Calculated properties

Mg2Hg5S7 (space group R3m) | r²SCAN+rVV10+SOC | calculated direct band gap 0.343 eV
ordered Zn0.25Hg0.75S (space group Amm2) | HSE06 hybrid DFT | calculated direct band gap 0.889 eV
Cs3K2AuSb2 (space group R-3m), +2.4% biaxial strain in the (0001) plane | RS-DDH | calculated direct band gap 2.042 eV
HfZrS3Se (space group Pm) | HSE06+D3 | calculated direct band gap 1.719 eV
In2AlN3 (space group P-3m1), at 6 GPa | HSE06 hybrid DFT | calculated direct band gap 2.539 eV
ordered Mg0.75Zn0.25O (space group P-6m2), at 3 GPa | HSE06 hybrid DFT | calculated direct band gap 4.631 eV
MgZn2Te3 (space group Imm2) | HSE06 hybrid DFT | calculated direct band gap 2.513 eV
ordered Zr0.25Ti0.75S2 (space group R-3m), at 1.5 GPa | HISS | calculated direct band gap 0.675 eV